DFT results

* clean Ge(100)-p(2×2) with buckled dimers, surface Ge atom (bonded to 3 Ge, and to C of the adsorbate; 0.4 Å below the adsorbate-free surface's top heavy atom) beside the adsorbed product of the step AlMe3 → AlMe2* + Me*, adsorbed at an areal density of 0.78/nm²: HSE06 ΔSCF on r2SCAN+rVV10 geometries (remark: its lab check passed, but had no case like this; a 3p hole stands in for the 3d one; the product may have lower forms) core-level Ge 3d5/2 binding energy (from the vacuum level of the adsorbate-free surface, calibrated to one measured line) 33.89 eV, core-level Ge 3d5/2 binding-energy shift (relative to the substrate's own line) 0.07 eV
* Si0.5Ge0.5(100)-(2×1), with one H on each dimer atom, surface Ge atom (bonded to H and 2 Ge, and to Ga of the adsorbate; 0.1 Å above the adsorbate-free surface's top heavy atom) beside reacted GaCl3 (inserted into a surface Ge-Si bond), coverage 0.82 per nm²: r2SCAN ΔSCF on r2SCAN+rVV10 geometries (remark: its lab check passed, but had no case like this; one random arrangement of the alloy; a 3p hole stands in for the 3d one; other products may be lower) core-level Ge 3d5/2 binding energy (from the vacuum level of the adsorbate-free surface, calibrated to one measured line) 33.79 eV, core-level Ge 3d5/2 binding-energy shift (relative to the substrate's own line) 0.15 eV, initial-state part of the Ge 3d5/2 shift (relative to the substrate's own line) -0.06 eV, final-state (screening) part of the Ge 3d5/2 shift (relative to the substrate's own line) 0.21 eV